DFT results

Q: What does r2SCAN+D3(BJ)-ATM give for BeCd4S2Se3 (R3m) (remark: doubtful)?
A: The average high-frequency dielectric constant is 6.004 and the direction-averaged n(0) is 2.450.

Q: What does r2SCAN meta-GGA give for ordered ZnS0.5Te0.5 (C2)?
A: The average high-frequency dielectric constant is 6.732 and the direction-averaged n(0) is 2.595.

Task: estimate the GGA-PBEsol result for Y2SeH4 (R-3m) (lattice parameters set to Y2SH4 values) (remark: doubtful).
Answer: average high-frequency dielectric constant 9.247 and direction-averaged n(0) 3.041

Task: estimate the GGA-PBEsol result for In2Al2P3As (P3m1) (remark: doubtful).
Answer: average high-frequency dielectric constant 9.922 and direction-averaged n(0) 3.150

Q: What does GGA-PBEsol give for K2Na2MgZn3P4 (Fmm2) (remark: doubtful)?
A: The average high-frequency dielectric constant is 8.338 and the direction-averaged n(0) is 2.888.

Task: estimate the r2SCAN+D3(BJ)-ATM result for NaGaSe2 (I-42d).
Answer: average high-frequency dielectric constant 5.016, direction-averaged n(0) 2.240 and birefringence n∥ − n⊥ relative to the optic axis -0.002

Task: estimate the AM05 result for RbLiTeO4 (I-4).
Answer: average high-frequency dielectric constant 2.592, direction-averaged n(0) 1.610 and birefringence n∥ − n⊥ relative to the optic axis 0.023

Q: What does EV93 give for ordered LiTlS0.5Te1.5 (C2) (remark: doubtful)?
A: The average high-frequency dielectric constant is 8.337 and the direction-averaged n(0) is 2.887.

Task: estimate the GGA-PBEsol result for Na2YAgI6 (R3).
Answer: average high-frequency dielectric constant 4.095, direction-averaged n(0) 2.023 and birefringence n∥ − n⊥ relative to the optic axis -0.134

Task: estimate the GGA-PBEsol result for SrMgTi2N4 (P4mm) (remark: doubtful).
Answer: average high-frequency dielectric constant 9.650 and direction-averaged n(0) 3.106

Q: What does r2SCAN meta-GGA give for Cs2ThI2Br4 (C2/m)?
A: The average high-frequency dielectric constant is 3.148 and the direction-averaged n(0) is 1.774.

Task: estimate the r2SCAN meta-GGA result for Hf2SnGeO8 (I-4m2).
Answer: average high-frequency dielectric constant 4.186, direction-averaged n(0) 2.046 and birefringence n∥ − n⊥ relative to the optic axis 0.140

Q: What does r2SCAN+D3(BJ)-ATM give for cubic perovskite BaZrO3?
A: The average high-frequency dielectric constant is 4.484, the direction-averaged n(0) is 2.118 and the birefringence n∥ − n⊥ relative to the optic axis is 0.000.
Experimentally, it has an electronic permittivity of 4.

Q: What does AK13 give for ordered Cs0.5Rb0.5MgCl3 (Fm-3m)?
A: The average high-frequency dielectric constant is 2.449, the direction-averaged n(0) is 1.565 and the birefringence n∥ − n⊥ relative to the optic axis is 0.000.

Q: What does GGA-PBEsol give for ordered Fr2KI0.5Br2.5 (Cm)?
A: The average high-frequency dielectric constant is 2.798 and the direction-averaged n(0) is 1.673.

Q: What does AM05 give for Y2CN2O2 (P63/mmc) (uniaxial strain ∥ [0001]: +2.25%)?
A: The average high-frequency dielectric constant is 4.068, the direction-averaged n(0) is 2.017 and the birefringence n∥ − n⊥ relative to the optic axis is 0.308.

Q: What does r2SCAN meta-GGA give for ordered Cs0.25Rb0.5K0.25H (Cmmm)?
A: The average high-frequency dielectric constant is 2.711 and the direction-averaged n(0) is 1.647.

Q: What does GGA-PBEsol give for SrTa2S5O (Cm) (uniaxial strain ∥ [001]: -1%) (remark: doubtful)?
A: The average high-frequency dielectric constant is 8.668 and the direction-averaged n(0) is 2.944.

Q: What does GGA-PBEsol give for RbScF2Cl2 (P4/mmm)?
A: The average high-frequency dielectric constant is 2.739, the direction-averaged n(0) is 1.655 and the birefringence n∥ − n⊥ relative to the optic axis is 0.144.

Q: What does AM05 give for LaAlWO6 (P312)?
A: The average high-frequency dielectric constant is 4.490, the direction-averaged n(0) is 2.119 and the birefringence n∥ − n⊥ relative to the optic axis is -0.044.

Task: estimate the GGA-PBEsol result for Ba3Ca3SeS5 (Cm).
Answer: average high-frequency dielectric constant 5.322 and direction-averaged n(0) 2.307

Q: What does GGA-PBEsol give for ordered Al0.5Ga0.5PO4 (C2)?
A: The average high-frequency dielectric constant is 2.385 and the direction-averaged n(0) is 1.544.

Task: estimate the r2SCAN+D3(BJ)-ATM result for scheelite-type LuVO4 (+1% equibiaxial strain in (110)).
Answer: average high-frequency dielectric constant 4.810 and direction-averaged n(0) 2.193

Q: What does GGA-PBEsol give for Mg2Cd4SeTe5 (P3m1) (remark: doubtful)?
A: The average high-frequency dielectric constant is 7.673 and the direction-averaged n(0) is 2.770.